At the r²SCAN with HSE06 band edges level, interstitial Co (Co_i) in rutile GeO2 (remark: a lower state may be missing; less sure for a partly filled d or f shell; the host's gap may be too narrow) shows an ε(+/2+) − E_v of 2.88 eV and an E_c − ε(+/2+) of 0.87 eV.
According to r²SCAN with HSE06 band edges, an Ag substitutional on Al (Ag_Al) in monoclinic ordered Sc0.125Al0.875N [Cm, no. 8] (chemically ordered alloy, 2a site, 4 N neighbors, mean bond length 1.91 Å) (remark: less sure for a partly filled d or f shell; may be too deep; the host's gap may be too narrow) has an ε(0/+) − E_v of 1.06 eV and an E_c − ε(0/+) of 4.29 eV.
According to DD-RSH-CAM, Li on Al's site in InAl3P4 [P-43m] (an ordered alloy) has an ε(0/2+) − E_v of 0.42 eV, an E_c − ε(0/2+) of 2.13 eV, an ε(-/0) − E_v of 0.56 eV, an E_c − ε(-/0) of 1.99 eV, an ε(2-/-) − E_v of 0.93 eV and an E_c − ε(2-/-) of 1.62 eV.
At the DD-r²SCAN level, an Y–C defect pair (Y_Zr–C_O) in ordered Hf0.5Zr0.5O2 [Pc, no. 7] (ordered alloy, lowest-energy configuration for each charge state) (remark: its two charges lie on unlike sites or axes; not checked against measurements) shows an ε(+/2+) − E_v of 3.38 eV, a pressure coefficient of ε(+2/+1) − E_V of -15 meV/GPa and a d[E_C − ε(+2/+1)]/dP of 28 meV/GPa.
At the HSE06 level, Mg on Si's site next to Mg on Si's site in 4H-SiC [P63mc] (on the hexagonal site of Si and the quasi-cubic site of Si, net spin 3 μB at charge -1 and 2 μB at charge -2, in a metastable form at charge -2) (remark: the spin is unsure; the pair isn't bound at some charges) shows an ε(2-/-) − E_v of 1.10 eV and an E_c − ε(2-/-) of 2.04 eV.
At the DD-PBE0 on r²SCAN geometries level, an interstitial Ir atom in organosilicate glass (SiCOH) with one methyl per three Si atoms (mean of per-cell minimum-energy sites) (remark: not checked against measurements; the glass is a bond-switching model; this method may prefer other sites) shows an ε(+/2+) − E_v of 2.76 eV.
At the HSE06 level, an O–Al defect pair (O_i–Al_Zn) in monoclinic InGaZnO4 [P2/m, no. 10] (ordered cations, spin moment of 1 μB in the 0 charge state and 0 μB in the -1 charge state) (remark: one charge is never the lowest (negative U)) shows an ε(-/0) − E_v of 1.82 eV and an E_c − ε(-/0) of 1.20 eV.
At the DD-PBE0 on r²SCAN geometries level, an added Fe atom in organosilicate glass (SiCOH), methyl-to-silicon ratio 2:3 (mean of per-cell minimum-energy sites) (remark: not checked against measurements; the glass is a bond-switching model) shows an ε(+/2+) − E_v of 5.03 eV, an ε(0/+) − E_v of 5.70 eV and an ε(-/0) − E_v of 8.22 eV.